First-principles data

Sb3Te3O (P63/m, No. 176) | MACE-MPA-0 (machine-learned potential) | mean atomic volume: 30.9 Å³ per atom